DFT results

SevenNet-l3i5 (machine-learned potential) gives tetragonal Ag3Ba2Se2S2 (I4/mmm) an average volume per atom of 25.8 Å³ per atom.
EV93 predicts that Cl incorporated on the Se sublattice (Cl_Se) (site 3 of 5) in monoclinic Zr4HfSe10 (C2/m) (1 out of 30) has a computed max. energy gap near EF of 0.598 eV and a computed gap between the highest occupied and lowest unoccupied levels of 0.000 eV.
DFT-LDA predicts that GeSiC3 (Imm2) has a DOS within ~0.4 eV of EF of 0.097 states/eV per atom.
r²SCAN predicts that O incorporated on the N sublattice (O_N) in rhombohedral GaCo3N (R-3m) (1 out of 7) has a cell parameter a of 5.271 Å, a c-axis length of 6.456 Å, a ⟨d⟩ from the doped site to its 6 NNs of 1.896 Å and a relative variation of the volume per atom of 0.399 %.
GGA-PBEsol predicts that tetragonal Co2Sc2GeSi (P4mm) has a DOS within ~0.4 eV of EF of 0.740 states/eV per atom, a Hill shear modulus of 70.33 GPa, an aggregate Young's modulus Y (VRH) of 178.0 GPa, an elastic constant C11 of 215.1 GPa, an elastic constant C12 of 89.14 GPa and an elastic constant C13 of 85.99 GPa.
rVV10 predicts that a neutral Al-on-Sc antisite (Al_Sc) in hexagonal AlAuSc (P-62c) (relative to the pure elements, supercell of 36 atoms) (remark: doubtful: it includes the strain energy of another functional's geometry) has a formation energy E_f of 1.22 eV.
r²SCAN gives the rhombohedral LaLuO2(11-20) surface (R-3m) (8.4 Å slab) a γ_surf of 1.50 J/m².
r2SCAN+SOC gives hexagonal zirconium monotelluride (ZrTe) (P-6m2) a DOS within ~0.4 eV of EF of 0.224 states/eV per atom.
B1WC gives Sb substituting for Te in Ag2Al2Se3Te (C2) (1 in 4) a computed gap between the highest occupied and lowest unoccupied levels of 0.977 eV, a cell spin magnetic moment of 1 μB and a maximum spin magnetic moment on a single atom of 0.387 μB.
HSE predicts that Ba4Mg3Ag (P4/mmm) has a computed E_gap of 0.00 eV.
rMS-RPBEl predicts that the monoclinic Al2Ga2AsSb3(010) surface (Cm) (8.5 Å slab) has an EA of 3.89 eV.
r²SCAN predicts that the (010) surface of Hf2Ni2AlSb (I-42d) (10.5 Å film) has an EA of 4.05 eV.
PET-OMAD-S (machine-learned potential) predicts that monoclinic Sn2Pb3Se2Te3 (C2/m) has a Hill shear modulus of 21.06 GPa, an aggregate Young's modulus Y (VRH) of 54.55 GPa, a Poisson's ratio νH in the Hill approximation of 0.295, a longitudinal sound velocity vl (polycrystalline) of 3.078 km s⁻¹, a transverse acoustic velocity vT in polycrystalline form of 1.660 km s⁻¹ and a θD^el of 176.8 K.
LAK predicts that a neutral vacancy on the Ga sublattice (V_Ga) (site 4 of 4) in monoclinic AlGa4AsSb4 (Cm) (relative to the pure elements, supercell of 30 atoms) (remark: doubtful: it includes the strain energy of another functional's geometry) has a formation energy E_f of 2.44 eV.
DFT-LDA predicts that monoclinic Cu4BaP2 (C2/m) has a lowest zone-center optical phonon frequency (negative if imaginary) of 84.25 cm⁻¹.
GGA-PBEsol predicts that monoclinic CrCuBaTe3 (P2_1/m) has a maximum spin magnetic moment on a single atom of 3.066 μB.